According to time-dependent r²SCAN, rhombohedral GeSe (R3m) has a TDDFT principal electron energy-loss peak position of 17.1 eV.

According to time-dependent r²SCAN, TiNbC2 (R-3m) has a TDDFT principal electron energy-loss peak position of 23.9 eV.

According to time-dependent r²SCAN, CeTh2S3 (P-3m1) has a TDDFT principal electron energy-loss peak position of 27.9 eV.

At the time-dependent r²SCAN level, Nb5InC2 (Immm) shows a TDDFT principal electron energy-loss peak position of 21.1 eV.

At the time-dependent r²SCAN level, antiperovskite IrMn$_{3}$N shows a TDDFT principal electron energy-loss peak position of 25.1 eV.

According to time-dependent LDA, vacancy-ordered double perovskite Cs2TcCl6 (Fm-3m) has a TDDFT principal electron energy-loss peak position of 22.9 eV.

At the time-dependent r²SCAN level, Sc7Ru2Te2 (Imm2) shows a TDDFT principal electron energy-loss peak position of 16.0 eV.

According to time-dependent r²SCAN, wolframite-type MgO$_{4}$W (P2/c, monoclinic) has a TDDFT principal electron energy-loss peak position of 25.9 eV.